{"formula": "GeSiO4", "sg": "No. 5", "case": "+2% biaxial strain in the (010) plane", "xc": "PBE", "d_max from O to its first coordination shell [angstrom]": 1.772, "ε⊥ (normal to the (010) plane) [%]": -0.288}